Simulation summary

With HSE06, we obtain for rhombohedral Cd4HgSTe4 in No. 160 a volume per atom of 33 A^3/atom.
With r2SCAN, we obtain for the (110) surface of BaSrCrO4 in P21/m (8.0 Å film) an E_surf of 0.7 J m-2.
Calculations on a substitutional Hg impurity at the Zn site (site 2 of 2) in rhombohedral BaPdZn2 in No. 160 (1-in-16 replacement) with LDA yield a DOS near E_F (about ±0.4 eV) of 0.510 states/eV per atom.
Calculations on tetragonal Zr4PtIn3 in No. 123 with r2SCAN yield a unit-cell edge length a of 3.130 angstrom, a c-axis lattice parameter of 17.15 angstrom, a density of 8.937 g cm⁻³, a mean NN distance of 3.040 angstrom and an average bond length from In to its 12 closest atoms of 3.142 angstrom.
With HSE06, we obtain for the (10-10) surface of CaCu2Si in P63/mmc (7.0 Å film) (remark: doubtful) a DOS near E_F (about ±0.2 eV) of 0.157 states/eV per atom.
Calculations on MnIn in P4/mmm with HISS (remark: doubtful) yield an elastic tensor component C44 of 20.76 GPa, a Poisson's ratio (Voigt–Reuss–Hill average) of 0.283, an aggregate compressional wave velocity V_P of 3.785 km s⁻¹, a polycrystalline transverse sound velocity of 2.081 km s⁻¹ and a Debye temperature from elastic wave velocities of 252.1 K.
With optB86b-vdW, we obtain for monoclinic Sn3Se4 in No. 12 (remark: doubtful: it includes the strain energy of another functional's geometry) an E_f of -0.4 eV per atom.
Calculations on a (110)-oriented orthorhombic ordered TiGe0.5Si1.5 surface in No. 25 (9.0 Å thin film) with PBEsol yield a work function Φ of 4.0 eV.
With r2SCAN, we obtain for a (100) film of Ag8Cu (about 9 Å thick ({731} on the underlying cubic axes), with Zn for the outermost Ag) a work function Φ of 4.1 eV.
With r2SCAN, we obtain for monoclinic Zr2MoWSi2 in No. 12 a calculated energy band gap of 0.0 eV.
Calculations on orthorhombic Mg2SiO4 in No. 70 with HSE06 yield a calculated largest gap near E_F of 5.989 eV and a calculated highest occupied to lowest unoccupied eigenvalue gap of 5.989 eV. Measurements on Mg2SiO4 (forsterite, Pnma) find an optical gap of 7.5 eV (single crystal, onset of absorption, possibly excitonic, band gap may be higher, optical transmission).
With MACE-MPA-0 (machine-learned potential), we obtain for AgGaSn2 in P4/mmm a Voigt–Reuss–Hill shear modulus of 10.29 GPa, a Hill-averaged Young's modulus of 28.93 GPa, an elastic tensor component C11 of 67.90 GPa, an elastic tensor component C12 of 44.59 GPa, an elastic tensor component C13 of 45.49 GPa and an elastic tensor component C33 of 55.04 GPa.